Calculations on LaMgAlS₄ (space group Ama2) with r2SCAN yield a crystal density of 3.29 g/cm³, an E_compound − E_competing phases of 33 meV per atom and an E_coh per atom of 4.83 eV per atom.